Mg2VN3 (Cmc21) was studied in r2SCAN, where its longitudinal sound velocity along the fastest direction equals 8.79 km s⁻¹.